## rutile MgF2 (space group P42/mnm), S on F's site, with the pure elements as reservoirs
HSE06 results
remark: not checked against measurements
formation energy with Fermi level in mid gap: 7.30 eV
most stable charge with Fermi level in mid gap: 0.00 e
formation energy with Fermi level at valence band top (charge +4): -1.95 eV
formation energy with Fermi level at valence band top (charge +3): -1.26 eV
formation energy with Fermi level at valence band top (charge +2): 1.42 eV
formation energy with Fermi level at valence band top (charge +1): 4.20 eV

## 2H-WSe2 (space group P63/mmc), substitutional phosphorus on the selenium site (PSe), chemical potentials referenced to the elemental phases
r²SCAN+rVV10 with HSE06 band edges results
remark: not checked against measurements
formation energy with Fermi level in mid gap: 0.85 eV
most stable charge with Fermi level in mid gap: -1 e

## FeSi-type RuSi (space group P213), B on Si's site, with the pure elements as reservoirs
rev-vdW-DF2 with HSE06 band edges results
remark: an unsure finite-size correction; not checked against measurements
formation energy with Fermi level in mid gap: 1.61 eV
most stable charge with Fermi level in mid gap: -1 e

## ceria (CeO2) (space group Fm-3m), P on O's site, with the pure elements as reservoirs
HSE06 results
remark: an unsure finite-size correction; not checked against measurements
formation energy with Fermi level in mid gap: -1.70 eV
most stable charge with Fermi level in mid gap: 7 e
formation energy with Fermi level at valence band top (charge +7): -14.40 eV

## diamond cubic Si, oxygen at an interstitial site (O_i), chemical potentials referenced to the elemental phases
rev-vdW-DF2 with HSE06 band edges results
remark: a lower state may be missing; not checked against measurements
formation energy with Fermi level in mid gap: -2.59 eV
most stable charge with Fermi level in mid gap: 0.00 e

## rhombohedral GeTe, manganese at an interstitial site (Mn_i), chemical potentials referenced to the elemental phases
rev-vdW-DF2 with HSE06 band edges results
remark: a lower state may be missing; not checked against measurements
formation energy with Fermi level in mid gap: 1.20 eV
most stable charge with Fermi level in mid gap: 1 e

## tetragonal GeSi3 (space group P-4m2), substitutional sodium on the germanium site (NaGe), chemically ordered alloy, elemental reservoirs (Δμi = 0 for all species)
HSE06 results
remark: not checked against measurements
formation energy with Fermi level in mid gap: 4.16 eV
most stable charge with Fermi level in mid gap: 0.00 e
formation energy with Fermi level at valence band top (charge +1): 3.96 eV
formation energy with Fermi level at valence band top (charge 0): 4.16 eV
formation energy with Fermi level at valence band top (charge -1): 4.88 eV

## hexagonal BN, chromium at an interstitial site (Cr_i), chemical potentials referenced to the elemental phases
r²SCAN+rVV10 with HSE06 band edges results
remark: a lower state may be missing; not checked against measurements
formation energy with Fermi level in mid gap: 3.59 eV
most stable charge with Fermi level in mid gap: 1 e

## zinc-blende ZnTe, substitutional phosphorus on the tellurium site (PTe), chemical potentials referenced to the elemental phases
rev-vdW-DF2 with HSE06 band edges results
remark: not checked against measurements
formation energy with Fermi level in mid gap: 0.22 eV
most stable charge with Fermi level in mid gap: -1 e

## zinc-blende GaSb (space group F-43m), substitutional germanium on the gallium site (GeGa), chemical potentials referenced to the elemental phases
HSE06 results
remark: an unsure finite-size correction; not checked against measurements
formation energy with Fermi level in mid gap: 1.04 eV
most stable charge with Fermi level in mid gap: 1 e
formation energy with Fermi level at valence band top (charge +1): 0.60 eV

## cubic Y2O3, substitutional vanadium on the yttrium site, 24d site, coordinated by 6 O at 2.28 Å on average, elemental reservoirs
HSE06 results
remark: a hybrid suits this metal reservoir poorly; not checked against measurements
formation energy with Fermi level in mid gap: 3.29 eV
most stable charge with Fermi level in mid gap: 0.00 e
formation energy with Fermi level at valence band top (charge +2): -1.36 eV
formation energy with Fermi level at valence band top (charge +1): 0.64 eV
formation energy with Fermi level at valence band top (charge 0): 3.29 eV
formation energy with Fermi level at valence band top (charge -1): 7.58 eV

## beta-MoSi2 (space group P6222), Se on Si's site, with the pure elements as reservoirs
r²SCAN with HSE06 band edges results
remark: an unsure finite-size correction; not checked against measurements
formation energy with Fermi level in mid gap: 3.29 eV
most stable charge with Fermi level in mid gap: 1 e

## B3 AlSb, substitutional lanthanum on the aluminum site (LaAl), chemical potentials referenced to the elemental phases
rev-vdW-DF2 with HSE06 band edges results
remark: not checked against measurements
formation energy with Fermi level in mid gap: 0.23 eV
most stable charge with Fermi level in mid gap: 0.00 e

## 3C-SiC, substitutional boron on the carbon site (BC), chemical potentials referenced to the elemental phases
HSE06 results
remark: a lower state may be missing; not checked against measurements
formation energy with Fermi level in mid gap: 2.28 eV
most stable charge with Fermi level in mid gap: -1 e
formation energy with Fermi level at valence band top (charge +1): 2.52 eV
formation energy with Fermi level at valence band top (charge 0): 2.71 eV
formation energy with Fermi level at valence band top (charge -1): 3.40 eV

## zinc-blende GeSi (space group F-43m), interstitial K, with the pure elements as reservoirs
r²SCAN with HSE06 band edges results
remark: a lower state may be missing; not checked against measurements
formation energy with Fermi level in mid gap: 3.84 eV
most stable charge with Fermi level in mid gap: 1 e

## monoclinic B4C (space group Cm), aluminum at an interstitial site (Al_i), growth conditions chosen to minimise the dopant's formation energy, Al chemical potential -0.17 eV referenced to the element
r²SCAN with HSE06 band edges results
remark: a lower state may be missing; not checked against measurements
formation energy with Fermi level in mid gap: 5.90 eV